Calculated properties

DFT-PBE predicts that monoclinic Zr3TiHf2N4 (space group No. 8) (remark: doubtful: it includes the strain energy of another functional's geometry) has a mixing energy relative to Hf3Zr3N4 and Ti3Zr3N4 in the Cm structure of -9.461 meV atom⁻¹.